First-principles data

PBEsol+DMFT gives molybdenum phosphide (Mo2P3) (space group #187) ((0001) plane strained biaxially by +1.5%) a largest lasting magnetic moment of any d shell in the paramagnetic regime of 0.000 μB, a maximum equal-time d-shell moment of 1.734 μB and a ratio of the quasiparticle effective mass to the band mass of 1.093.
PBEsol+DMFT gives N2NiSi4Sr2Zn3 (space group #21) a largest lasting magnetic moment of any d shell in the paramagnetic regime of 0.027 μB, a maximum equal-time d-shell moment of 0.959 μB and a ratio of the quasiparticle effective mass to the band mass of 1.050.
PBEsol+DMFT predicts that scandium titanium indium nitride (ScTi2InN) (space group #123) has a largest lasting magnetic moment of any d shell in the paramagnetic regime of 0.314 μB, a maximum equal-time d-shell moment of 1.622 μB and a ratio of the quasiparticle effective mass to the band mass of 1.353.
PBEsol+DMFT predicts that iron gallium silicide (Fe2Ga2Si) (space group #12) (remark: doubtful: the result may owe much to the strain of another method's geometry) has a largest lasting magnetic moment of any d shell in the paramagnetic regime of 0.439 μB, a maximum equal-time d-shell moment of 1.740 μB and a ratio of the quasiparticle effective mass to the band mass of 1.519.
PBEsol+DMFT predicts that Ta3Mo (space group Cmcm) (on the lattice of V3Mo) has a largest lasting magnetic moment of any d shell in the paramagnetic regime of 0.000 μB, a maximum equal-time d-shell moment of 1.694 μB and a ratio of the quasiparticle effective mass to the band mass of 1.017.
PBEsol+DMFT gives intermetallic Ba2CoIr3Cu2 (space group #6) a largest lasting magnetic moment of any d shell in the paramagnetic regime of 1.298 μB, a maximum equal-time d-shell moment of 1.738 μB and a ratio of the quasiparticle effective mass to the band mass of 2.808.
PBEsol+DMFT gives titanium tin platinum selenide (TiSnPtSe6) (space group #149) (at 3 GPa) a largest lasting magnetic moment of any d shell in the paramagnetic regime of 0.103 μB, a maximum equal-time d-shell moment of 1.431 μB and a ratio of the quasiparticle effective mass to the band mass of 1.095.
PBEsol+DMFT gives Ta2VNi (space group P4/mmm) a largest lasting magnetic moment of any d shell in the paramagnetic regime of 0.225 μB, a maximum equal-time d-shell moment of 1.808 μB and a ratio of the quasiparticle effective mass to the band mass of 1.185.
PBEsol+DMFT gives strontium copper oxide (SrCuO2) (space group #63) ((010) plane strained biaxially by -2%) a largest lasting magnetic moment of any d shell in the paramagnetic regime of 0.794 μB and a maximum equal-time d-shell moment of 0.921 μB.
PBEsol+DMFT predicts that aluminum nickel silicide (Al2NiSi) (space group #194) has a largest lasting magnetic moment of any d shell in the paramagnetic regime of 0.043 μB, a maximum equal-time d-shell moment of 0.989 μB and a ratio of the quasiparticle effective mass to the band mass of 1.067.
PBEsol+DMFT predicts that chromium zirconium tungsten nitride (CrZrWN3) (space group #156) has a largest lasting magnetic moment of any d shell in the paramagnetic regime of 0.902 μB, a maximum equal-time d-shell moment of 2.118 μB and a ratio of the quasiparticle effective mass to the band mass of 1.806.
PBEsol+DMFT predicts that Ti3Ru2CoAl3 (space group P-62m) has a largest lasting magnetic moment of any d shell in the paramagnetic regime of 0.211 μB, a maximum equal-time d-shell moment of 1.588 μB and a ratio of the quasiparticle effective mass to the band mass of 1.197.
PBEsol+DMFT predicts that Cl4MoOTl (space group #5) ((100) plane strained biaxially by -1.5%) has a largest lasting magnetic moment of any d shell in the paramagnetic regime of 0.894 μB and a maximum equal-time d-shell moment of 1.714 μB.
PBEsol+DMFT predicts that FeC2N2Se2 (space group C2/m) (remark: not the ground state) has a largest lasting magnetic moment of any d shell in the paramagnetic regime of 3.770 μB and a maximum equal-time d-shell moment of 3.813 μB.
PBEsol+DMFT predicts that titanium tungsten molybdenum carbide (Ti2WMoC4) (space group #10) has a largest lasting magnetic moment of any d shell in the paramagnetic regime of 0.062 μB, a maximum equal-time d-shell moment of 1.726 μB and a ratio of the quasiparticle effective mass to the band mass of 1.059.
PBEsol+DMFT gives Fe2CoPt2Ni (space group P4mm) a largest lasting magnetic moment of any d shell in the paramagnetic regime of 2.624 μB and a maximum equal-time d-shell moment of 2.842 μB.
PBEsol+DMFT gives hafnium manganese oxide (HfMn2O6) (space group #162) (remark: not the ground state) a largest lasting magnetic moment of any d shell in the paramagnetic regime of 2.926 μB and a maximum equal-time d-shell moment of 3.126 μB.
PBEsol+DMFT gives titanium molybdenum germanide (TiMoGe4) (space group #22) a largest lasting magnetic moment of any d shell in the paramagnetic regime of 0.097 μB, a maximum equal-time d-shell moment of 1.750 μB and a ratio of the quasiparticle effective mass to the band mass of 1.111.
PBEsol+DMFT gives MoP (molybdenum phosphide) (space group #187) a largest lasting magnetic moment of any d shell in the paramagnetic regime of 0.044 μB, a maximum equal-time d-shell moment of 1.716 μB and a ratio of the quasiparticle effective mass to the band mass of 1.092.
PBEsol+DMFT gives copper gallium tungsten oxide (CuGaW2O6) (space group #146) ((0001) plane strained biaxially by +0.8%) a largest lasting magnetic moment of any d shell in the paramagnetic regime of 0.001 μB, a maximum equal-time d-shell moment of 0.212 μB and a ratio of the quasiparticle effective mass to the band mass of 1.000.
PBEsol+DMFT gives Ge2HfO8Ti (space group #82) (at 2 GPa) a largest lasting magnetic moment of any d shell in the paramagnetic regime of 0.037 μB and a maximum equal-time d-shell moment of 1.149 μB.
PBEsol+DMFT predicts that cadmium manganese iodide (Cd2MnI6) (space group #162) (lattice parameters set to Ca2MnI6 values) has a largest lasting magnetic moment of any d shell in the paramagnetic regime of 4.880 μB and a maximum equal-time d-shell moment of 4.892 μB.
PBEsol+DMFT predicts that HfNbGe2 (space group Imm2) has a largest lasting magnetic moment of any d shell in the paramagnetic regime of 0.147 μB, a maximum equal-time d-shell moment of 1.752 μB and a ratio of the quasiparticle effective mass to the band mass of 1.061.
PBEsol+DMFT predicts that CSc2SiTi (space group #123) has a largest lasting magnetic moment of any d shell in the paramagnetic regime of 0.286 μB, a maximum equal-time d-shell moment of 1.614 μB and a ratio of the quasiparticle effective mass to the band mass of 1.177.
PBEsol+DMFT predicts that intermetallic MgRuGa (space group #47) has a largest lasting magnetic moment of any d shell in the paramagnetic regime of 0.159 μB, a maximum equal-time d-shell moment of 1.374 μB and a ratio of the quasiparticle effective mass to the band mass of 1.216.
PBEsol+DMFT predicts that RuAl2 (space group P4/mmm) has a largest lasting magnetic moment of any d shell in the paramagnetic regime of 0.017 μB, a maximum equal-time d-shell moment of 1.367 μB and a ratio of the quasiparticle effective mass to the band mass of 1.075.
PBEsol+DMFT predicts that TaNbCrRu (space group P4mm) has a largest lasting magnetic moment of any d shell in the paramagnetic regime of 0.114 μB, a maximum equal-time d-shell moment of 1.812 μB and a ratio of the quasiparticle effective mass to the band mass of 1.131.
PBEsol+DMFT gives hafnium zirconium niobium nitride (HfZr2NbN4) (space group #139) a largest lasting magnetic moment of any d shell in the paramagnetic regime of 0.146 μB, a maximum equal-time d-shell moment of 1.618 μB and a ratio of the quasiparticle effective mass to the band mass of 1.062.
PBEsol+DMFT gives intermetallic Mn2FePb (space group #123) a largest lasting magnetic moment of any d shell in the paramagnetic regime of 3.035 μB and a maximum equal-time d-shell moment of 3.312 μB.
PBEsol+DMFT predicts that manganese iridium cobalt germanide (MnIrCoGe) (space group #216) (at 12 GPa) has a largest lasting magnetic moment of any d shell in the paramagnetic regime of 3.496 μB and a maximum equal-time d-shell moment of 3.661 μB.
PBEsol+DMFT predicts that intermetallic Hf3Mo2Pd (space group #123) has a largest lasting magnetic moment of any d shell in the paramagnetic regime of 0.198 μB, a maximum equal-time d-shell moment of 1.758 μB and a ratio of the quasiparticle effective mass to the band mass of 1.109.
PBEsol+DMFT gives S2Se2TiW (space group #8) a largest lasting magnetic moment of any d shell in the paramagnetic regime of 0.110 μB, a maximum equal-time d-shell moment of 1.520 μB and a ratio of the quasiparticle effective mass to the band mass of 1.041.